Simulation summary

crystal & symmetry & system & functional & result & observed \\
\hline
TmYO2BrCl & P3m1 & temperature: 300 & Boltzmann equation in r2SCAN+D4 & κ_l,avg (300 K, phonon BTE, r2SCAN) 11.81 W/(m·K); mean relative phonon linewidth at 300 K (dispersion-corrected r2SCAN) 1.1 %; ratio of coherence conductivity κ_c to total lattice thermal conductivity κ_L at 300 K (BTE with the r2SCAN functional) 1.00 % & - \\
orthorhombic Pb1 Te3 Th1 & #70 & temperature: 300 & Boltzmann equation in r2SCAN & κ_l,avg (300 K, phonon BTE, r2SCAN) 0.64 W/(m·K); lattice thermal conductivity along the least conductive direction at 300 K (BTE, r2SCAN) 0.48 W/(m·K); ratio of coherence conductivity κ_c to total lattice thermal conductivity κ_L at 300 K (BTE with the r2SCAN functional) 15.47 % & - \\
monoclinic molybdic anhydride & #7 & temperature: 300 & Boltzmann equation in r2SCAN & κ_l,avg (300 K, phonon BTE, r2SCAN) 4.47 W/(m·K); lattice thermal conductivity along the least conductive direction at 300 K (BTE, r2SCAN) 3.50 W/(m·K); highest-to-lowest directional ratio of lattice thermal conductivity κ_l at 300 K obtained by solving the BTE with r2SCAN force constants 1.44; ⟨Γ/ω⟩ (phonon BTE, r2SCAN, 300 K) 2.06 %; ratio of coherence conductivity κ_c to total lattice thermal conductivity κ_L at 300 K (BTE with the r2SCAN functional) 10.52 % & - \\
monoclinic Ge1 Hg1 K2 Te6 Zn2 & #15 & temperature: 300 & Boltzmann equation in r2SCAN & κ_l,avg (300 K, phonon BTE, r2SCAN) 0.28 W/(m·K); lattice thermal conductivity along the least conductive direction at 300 K (BTE, r2SCAN) 0.19 W/(m·K); highest-to-lowest directional ratio of lattice thermal conductivity κ_l at 300 K obtained by solving the BTE with r2SCAN force constants 1.74; mean relative phonon linewidth at 300 K (r2SCAN) 6.8 %; wave-like tunneling fraction of the lattice thermal conductivity at 300 K calculated with r2SCAN 53 % & - \\
trigonal I2 Mg1 Sb2 & #164 & temperature: 300 & Boltzmann equation in r2SCAN+rVV10 & κ_l,avg (300 K, phonon BTE, r2SCAN) 4.19 W/(m·K); lattice thermal conductivity along the least conductive direction at 300 K (BTE, r2SCAN) 0.55 W/(m·K); highest-to-lowest directional ratio of lattice thermal conductivity κ_l at 300 K obtained by solving the BTE with r2SCAN force constants 10.83; ⟨Γ/ω⟩ (phonon BTE, r2SCAN, 300 K) 3.67 %; ratio of coherence conductivity κ_c to total lattice thermal conductivity κ_L at 300 K (BTE with the r2SCAN functional) 1.40 % & - \\
rhombohedral In1 N1 S1 Zn1 & #160 & temperature: 300, grain: 20 & Boltzmann equation in r2SCAN+rVV10 & κ_l,avg (300 K, phonon BTE, r2SCAN) 29.79 W/(m·K); lattice thermal conductivity along the least conductive direction at 300 K (BTE, r2SCAN) 18.46 W/(m·K); highest-to-lowest directional ratio of lattice thermal conductivity κ_l at 300 K obtained by solving the BTE with r2SCAN force constants 1.92; ⟨Γ/ω⟩ (phonon BTE, r2SCAN, 300 K) 0.71 %; ratio of coherence conductivity κ_c to total lattice thermal conductivity κ_L at 300 K (BTE with the r2SCAN functional) 0.44 %; r²SCAN+rVV10 κ_l,avg at T = 300 K and grain size d = 20 nm 5.16 W/(m·K) & - \\
3C-aluminium nitride & - & temperature: 300, grain: 2 & Boltzmann equation in r2SCAN & κ_l,avg (300 K, phonon BTE, r2SCAN) 312.70 W/(m·K); lattice thermal conductivity along the least conductive direction at 300 K (BTE, r2SCAN) 312.70 W/(m·K); highest-to-lowest directional ratio of lattice thermal conductivity κ_l at 300 K obtained by solving the BTE with r2SCAN force constants 1.00; ⟨Γ/ω⟩ (phonon BTE, r2SCAN, 300 K) 0.18 %; ratio of coherence conductivity κ_c to total lattice thermal conductivity κ_L at 300 K (BTE with the r2SCAN functional) 0.56 %; average lattice thermal conductivity at 300 K for a grain size of 2 nm (BTE, r2SCAN) 5.40 W/(m·K) & AlN (P63mc): thermal conductivity 285 W/(m K) (300 K) \\
trigonal Ca1 O6 Si1 Te1 & #149 & temperature: 300 & Boltzmann equation in r2SCAN & κ_l,avg (300 K, phonon BTE, r2SCAN) 13.46 W/(m·K); κ_lat along the lowest-conductivity axis (T = 300 K, r²SCAN) 6.00 W/(m·K); highest-to-lowest directional ratio of lattice thermal conductivity κ_l at 300 K obtained by solving the BTE with r2SCAN force constants 2.85; ⟨Γ/ω⟩ (phonon BTE, r2SCAN, 300 K) 0.86 %; ratio of coherence conductivity κ_c to total lattice thermal conductivity κ_L at 300 K (BTE with the r2SCAN functional) 1.22 % & - \\
rock-salt calcium monosulfide & #225 & temperature: 300 & Boltzmann equation in r2SCAN & κ_l,avg (300 K, phonon BTE, r2SCAN) 27.10 W/(m·K); κ_lat along the lowest-conductivity axis (T = 300 K, r²SCAN) 27.1 W/(m·K); highest-to-lowest directional ratio of lattice thermal conductivity κ_l at 300 K obtained by solving the BTE with r2SCAN force constants 1.00; ⟨Γ/ω⟩ (phonon BTE, r2SCAN, 300 K) 0.60 %; ratio of coherence conductivity κ_c to total lattice thermal conductivity κ_L at 300 K (BTE with the r2SCAN functional) 0.00 % & - \\
orthorhombic ordered Mg0.5Cd0.5Sb & #19 & temperature: 300 & Boltzmann equation in r2SCAN & κ_l,avg (300 K, phonon BTE, r2SCAN) 1.86 W/(m·K); lattice thermal conductivity along the least conductive direction at 300 K (BTE, r2SCAN) 1.69 W/(m·K); highest-to-lowest directional ratio of lattice thermal conductivity κ_l at 300 K obtained by solving the BTE with r2SCAN force constants 1.20; ⟨Γ/ω⟩ (phonon BTE, r2SCAN, 300 K) 2.60 %; ratio of coherence conductivity κ_c to total lattice thermal conductivity κ_L at 300 K (BTE with the r2SCAN functional) 5.00 % & - \\
monoclinic Al2 Ge2 O7 & #15 & temperature: 300 & Boltzmann equation in r2SCAN & κ_l,avg (300 K, phonon BTE, r2SCAN) 11.88 W/(m·K); κ_lat along the lowest-conductivity axis (T = 300 K, r²SCAN) 11.6 W/(m·K); highest-to-lowest directional ratio of lattice thermal conductivity κ_l at 300 K obtained by solving the BTE with r2SCAN force constants 1.04; ⟨Γ/ω⟩ (phonon BTE, r2SCAN, 300 K) 1.28 %; ratio of coherence conductivity κ_c to total lattice thermal conductivity κ_L at 300 K (BTE with the r2SCAN functional) 4.89 % & - \\
tetragonal Au3 Cu1 Si2 Te8 Zn2 & #81 & temperature: 300 & Boltzmann equation in r2SCAN & κ_l,avg (300 K, phonon BTE, r2SCAN) 0.34 W/(m·K); ⟨Γ/ω⟩ (phonon BTE, r2SCAN, 300 K) 7.65 % & - \\